Calculated properties

Cm2SCl4 (C2/c, No. 15)
functional: r2SCAN shifted to the HSE06 gap
refractive index at long wavelengths: 2.05
electronic permittivity: 4.22
refractive index at 589 nm: 2.10
birefringence at long wavelengths: 0.056
birefringence at 589 nm: 0.063
Abbe number: 30

thallium cerium uranium selenide Tl3CeU2Se6 (C2/m, No. 12)
functional: r2SCAN+rVV10
energy above hull: 9 meV/atom
cohesive energy: 4.62 eV/atom
density: 7.74 g/cm³
formation energy with spin-orbit coupling: -1.267 eV/atom

intermetallic Sr2MgGa4Sn3 (P-4m2, No. 115), 119Sn nuclear gamma resonance (NGR) spectrum
functional: r2SCAN meta-GGA
mean isomer shift against CaSnO3 or SnO2: 2.01 mm/s

B2 OsZr
functional: r2SCAN meta-GGA
elastic constant (C11): 398 GPa
elastic constant (C12): 130 GPa
elastic constant (C44): 96.9 GPa

intermetallic Ta3Ru4Al (P4/mmm, No. 123)
functional: r2SCAN meta-GGA
states at Fermi level with spin-orbit coupling: 0.38 per eV per atom
cohesive energy with spin-orbit coupling: 6.87 eV/atom

intermetallic CaIrGaAl (C2/m, No. 12)
functional: r2SCAN meta-GGA
states at Fermi level with spin-orbit coupling: 0.46 per eV per atom

C18H26F12HgN2P2S2 (P-1, No. 2)
functional: r2SCAN+rVV10
energy above hull: 110 meV/atom
cohesive energy: 4.44 eV/atom
density: 2.24 g/cm³
formation energy with spin-orbit coupling: -0.728 eV/atom

rubidium promethium actinium selenide Rb3PmAc2Se6 (C2/m, No. 12)
functional: r2SCAN+rVV10
mean electron effective mass: 0.56 m_e

protactinium(IV) fluoride (P-421c, No. 114)
functional: r2SCAN meta-GGA
electron density of states mass: 14 m_e
effective density of conduction states at 300 K: 1.3e+21 per cm³
distance to the next conduction band of its spin: 0.00 eV
distance to the conduction bottom of the other spin: 0.66 eV
hole mass: 4.9 m_e
hole density of states mass: 2.8 m_e

InAgTeS (Cc, No. 9)
functional: r2SCAN+rVV10 shifted to the HSE06 gap
computed onset above band gap: 0.15 eV
onset of direct absorption at 10 per μm: 2.33 eV
direct absorption at 589 nm: 7.1 per μm
efficiency of an ideal solar cell 0.5 μm thick by direct absorption: 29.6 %

hafnium molybdenum carbide Hf2MoC3 (P-3m1, No. 164)
functional: r2SCAN meta-GGA
remark: metallic, and in good metals electrons carry most of the heat
bulk over shear modulus: 1.35
longitudinal sound speed: 6.93 km/s
transverse sound speed: 4.23 km/s
mean sound speed: 4.67 km/s
Debye temperature: 613 K
minimum lattice thermal conductivity: 1.7 W/(m K)

Cs2SrCaBi2 (P-4m2)
functional: r2SCAN+rVV10
computed least direct gap: 1.47 eV
computed band gap with spin-orbit coupling: 1.08 eV

Zn2Ir2CoFeNb2 (P-4m2, No. 115)
functional: r2SCAN meta-GGA
volume: 14.3 Å³/atom

cesium lithium chromium iodide Cs2LiCrI6 (P-3m1, No. 164)
functional: r2SCAN+U+rVV10
nearest neighbours (Cr–I): 2.77 Å
nearest neighbours (Li–I): 2.91 Å
nearest neighbours (Cs–I): 4.02 Å

indium aluminum sulfide InAlS3 (Cmc21, No. 36)
functional: HSE06 hybrid DFT
computed least direct gap: 3.10 eV
computed band gap with spin-orbit coupling: 3.01 eV

Ba2Si2O5(OH)2·H2O (Fdd2, No. 43)
functional: r2SCAN meta-GGA
mean Bader basin volume (Ba): 25.2 Å³
mean Bader basin volume (H): 1.5 Å³
mean Bader basin volume (Si): 2.9 Å³
mean Bader basin volume (O): 18.1 Å³